First-principles data

* hexagonal Hf2GeN in P6_3/mmc, hexagonal: LDA (VWN) calculated E_gap 0.00 eV
* Ti2Sn3S7Se3 in P3m1, +1.5% uniaxial strain along [11-20], other dimensions held: revPBE0 (remark: doubtful: the cells may differ in a second way, such as a distortion that only some of them made, so their differences needn't come from the stated change) calculated E_gap 1.66 eV
* triclinic Lu3LaS4TeSe in P1, triclinic: r2SCAN meta-GGA calculated E_gap 2.17 eV
* trigonal MgH2CdO2Cl2 in P3m1, trigonal: GW (G0W0 from HSE06) calculated E_gap 5.82 eV
* Cs2KCuF6 in Fm-3m, -1.6% biaxial strain in the (111) plane: r²SCAN+rVV10 calculated E_gap 2.15 eV
* rhombohedral B3Al2As4Sb in R3m, rhombohedral: DFT (PBEsol) calculated E_gap 0.20 eV
* orthorhombic Al4CuPdSc2 in Amm2, orthorhombic: optB86b-vdW calculated E_gap 0.00 eV
* tetragonal MoCa2SeO8 in I-4, tetragonal: r2SCAN meta-GGA calculated E_gap 4.20 eV